Within PET-MAD-S 1.6 (machine-learned potential), V₂AlC (R3m) is found to have a lowest ω_opt(Γ) (< 0 if imaginary) of 177.7 1/cm.
Within GGA-PBEsol, In₅NP₄ (R3m) is found to have a lowest ω_opt(Γ) (< 0 if imaginary) of 36.29 1/cm.
ordered ZnS₀.₄Se₀.₂Te₀.₄ (R3m) was studied in PET-OMAD-S+D3(BJ) (machine-learned potential), where its lowest ω_opt(Γ) (< 0 if imaginary) equals 31.09 1/cm.
TiNbCN (I4₁md) was studied in SevenNet-0 (machine-learned potential), where its lowest ω_opt(Γ) (< 0 if imaginary) equals 133.4 1/cm.
Ca₃Cu₄Ga₄ (I4̄3m) was studied in MACE-MPA-0 (machine-learned potential), where its lowest ω_opt(Γ) (< 0 if imaginary) equals 71.38 1/cm.
Ta₃As (I4̄) was studied in PET-MAD-S 1.6 (machine-learned potential), where its lowest ω_opt(Γ) (< 0 if imaginary) equals 32.84 1/cm.
Mg₂FeGa₃ (Cmcm) was studied in GGA-PBEsol, where its lowest ω_opt(Γ) (< 0 if imaginary) equals 75.47 1/cm.
BeTl2SiTe4 (I-42m) was studied in PET-OMat-S (machine-learned potential), where its lowest ω_opt(Γ) (< 0 if imaginary) equals 11.28 1/cm.
Sr₃InO (P6₃/mmc) was studied in GGA-PBEsol, where its lowest ω_opt(Γ) (< 0 if imaginary) equals 21.56 1/cm.
Within GGA-PBEsol, Sc₃GaO (P6₃/mmc) is found to have a lowest ω_opt(Γ) (< 0 if imaginary) of 79.74 1/cm.
Within PET-OMAD-S (machine-learned potential), YZrAs (P4/nmm) is found to have a lowest ω_opt(Γ) (< 0 if imaginary) of 112.6 1/cm.
Within PET-OMat-S (machine-learned potential), Fe₅Ir (P4/mmm) is found to have a lowest ω_opt(Γ) (< 0 if imaginary) of 107.0 1/cm.
Ti2ZnSn (I4/mmm) was studied in MACE-MPA-0 (machine-learned potential), where its lowest ω_opt(Γ) (< 0 if imaginary) equals 150.5 1/cm.
ZrTa₂ (P6₃/mmc) was studied in EAM (force field), where its lowest ω_opt(Γ) (< 0 if imaginary) equals 47.56 1/cm.
Within PET-OMat-S (machine-learned potential), SrFeCoSi₂ (I4̄m2) is found to have a lowest ω_opt(Γ) (< 0 if imaginary) of 146.3 1/cm.
Within GGA-PBEsol, Y₂FeCo₃ (P6₃/mmc) is found to have a lowest ω_opt(Γ) (< 0 if imaginary) of 75.57 1/cm.
PdZrSb₂ (P4/nmm) was studied in PET-OMAD-S (machine-learned potential), where its lowest ω_opt(Γ) (< 0 if imaginary) equals 55.97 1/cm.
CoPt₄Pd (P4/mmm) was studied in GGA-PBEsol, where its lowest ω_opt(Γ) (< 0 if imaginary) equals 61.39 1/cm.
RbCdIrCl₆ (P312) was studied in MACE-MPA-0+D3(BJ) (machine-learned potential), where its lowest ω_opt(Γ) (< 0 if imaginary) equals 35.79 1/cm.
Within SevenNet-0 (machine-learned potential), BaLa2SnO6 (P21/c) is found to have a lowest ω_opt(Γ) (< 0 if imaginary) of 17.13 1/cm.
Within PET-OMat-S (machine-learned potential), IrPt₂Sn₄ (R3̄m) is found to have a lowest ω_opt(Γ) (< 0 if imaginary) of 46.67 1/cm.
CrCo₅Ga₄ (P4/mmm) was studied in r²SCAN, where its lowest ω_opt(Γ) (< 0 if imaginary) equals 83.50 1/cm.
Ca3Ag3AsSb2 (P-62m) was studied in PET-OMat-S (machine-learned potential), where its lowest ω_opt(Γ) (< 0 if imaginary) equals 51.99 1/cm.
Within SevenNet-0 (machine-learned potential), Ru₃CuAl₂ (P3̄m1) is found to have a lowest ω_opt(Γ) (< 0 if imaginary) of 26.88 1/cm.